Calculated properties

## BaVAs<sub>2</sub>O<sub>8</sub> in C2/m, monoclinic
DFT-r2SCAN results
shortest distance from O to its first shell of neighbours: 1.670 Å
longest distance from O to its first shell of neighbours: 1.949 Å